DFT results

With PBEsol ΔSCF on r²SCAN+rVV10 geometries, we obtain for a surface Al atom (bonded to 3 N, and to N of the adsorbate; 0.2 Å above the adsorbate-free surface's top heavy atom) beside the adsorbed product of the step SiH3(NiPr2) → SiH3* + NiPr2* on clean AlN(101̄0) surface (θ = 1.08 nm⁻²) (remark: its lab check passed, but had no case like this; the product may have lower forms) an Al 2p3/2 binding energy shift relative to the substrate peak of 0.66 eV.
Calculations on a surface Al atom (bonded to 5 O, and to N of the adsorbate; 0.2 Å below the adsorbate-free surface's top heavy atom) beside intact adsorbed pyridine on bare α-Al2O3(1-102) (coverage 0.82 per nm²) with PBEsol ΔSCF on r²SCAN+rVV10 geometries yield an Al 2p3/2 binding energy shift relative to the substrate peak of -0.09 eV.